Calculated properties

| Crystal | Symmetry | System | Functional | Hole effective mass (harmonic mean over directions) [m_0] |
|---|---|---|---|---|
| Bi4Sb2Te9 | - | nanosheet | PBEsol | 0.481 |
| tetragonal Tl2CdTiTe4 | I-42m, #121 | - | revPBE | 0.662 |